{"formula": "MnBiO3", "sg": "P2_1/c", "xc": "r2SCAN+U", "crystallographic density D_x [g/cm3]": 8.40, "signed distance to the hull of all other phases (positive above) [meV per atom]": 22, "lab value": "MnBiO3 (perovskite): density = 8.43 g/cm³ (from unit-cell volume)"}
{"formula": "needle-like SrHfSe3", "sg": "Pnma", "xc": "PBE", "crystallographic density D_x [g/cm3]": 6.37, "signed distance to the hull of all other phases (positive above) [meV per atom]": 31, "atomization energy per atom [eV/atom]": 4.78}
{"formula": "Tl5La3", "sg": "Cmcm", "xc": "PBE", "crystallographic density D_x [g/cm3]": 9.72, "signed distance to the hull of all other phases (positive above) [meV per atom]": -38, "atomization energy per atom [eV/atom]": 3.26, "density of states at the Fermi level [per eV per atom]": 0.74}
{"formula": "Al2IrTc", "sg": "Fm-3m", "xc": "r2SCAN", "crystallographic density D_x [g/cm3]": 10.51, "signed distance to the hull of all other phases (positive above) [meV per atom]": 81, "atomization energy per atom [eV/atom]": 5.84, "density of states at the Fermi level [per eV per atom]": 0.80}
{"formula": "ZrMnPt2", "sg": "Fm-3m", "xc": "r2SCAN", "crystallographic density D_x [g/cm3]": 13.06, "signed distance to the hull of all other phases (positive above) [meV per atom]": 94, "atomization energy per atom [eV/atom]": 5.96, "density of states at the Fermi level [per eV per atom]": 0.57}
{"formula": "CoKCsO3", "sg": "Cmcm", "xc": "r2SCAN+U", "crystallographic density D_x [g/cm3]": 4.44, "signed distance to the hull of all other phases (positive above) [meV per atom]": 82}
{"formula": "CrMnO4", "sg": "I4_1md", "xc": "r2SCAN+U", "crystallographic density D_x [g/cm3]": 5.05, "density of states at the Fermi level [per eV per atom]": 0.11}
{"formula": "monoclinic NaOH", "sg": "P21/m", "xc": "r2SCAN", "crystallographic density D_x [g/cm3]": 2.16, "atomization energy per atom [eV/atom]": 3.52, "lab value": "NaOH (Cmcm): density = 2.03 g/cm³, cohesive energy = 999.75 kJ/mol (enthalpy of atomisation at 298 K)"}
{"formula": "Al3Mg4Li3O10", "sg": "C2/m", "xc": "r2SCAN", "crystallographic density D_x [g/cm3]": 3.50, "signed distance to the hull of all other phases (positive above) [meV per atom]": 12, "atomization energy per atom [eV/atom]": 5.50}
{"formula": "GdRb3Cl6", "sg": "R-3c", "xc": "r2SCAN+rVV10", "crystallographic density D_x [g/cm3]": 3.06, "signed distance to the hull of all other phases (positive above) [meV per atom]": 21, "atomization energy per atom [eV/atom]": 3.95}
{"formula": "InTi3", "sg": "I4/mmm", "xc": "r2SCAN", "crystallographic density D_x [g/cm3]": 5.88, "density of states at the Fermi level [per eV per atom]": 0.68}
{"formula": "UAgRbS3", "sg": "Cmcm", "xc": "r2SCAN", "crystallographic density D_x [g/cm3]": 5.51, "atomization energy per atom [eV/atom]": 4.41}
{"formula": "TaInO3", "sg": "Pm-3m", "xc": "r2SCAN", "crystallographic density D_x [g/cm3]": 8.68, "atomization energy per atom [eV/atom]": 6.06, "density of states at the Fermi level [per eV per atom]": 0.09}
{"formula": "InCdAsS", "sg": "R3m", "xc": "r2SCAN", "crystallographic density D_x [g/cm3]": 5.13, "signed distance to the hull of all other phases (positive above) [meV per atom]": 22}
{"formula": "Zr2Re3Fe", "sg": "P63/mmc", "xc": "r2SCAN", "crystallographic density D_x [g/cm3]": 13.12, "atomization energy per atom [eV/atom]": 6.82, "density of states at the Fermi level [per eV per atom]": 0.559}
{"formula": "CuLuS2", "sg": "Pnma", "xc": "r2SCAN", "crystallographic density D_x [g/cm3]": 6.38, "signed distance to the hull of all other phases (positive above) [meV per atom]": -16, "atomization energy per atom [eV/atom]": 5.09}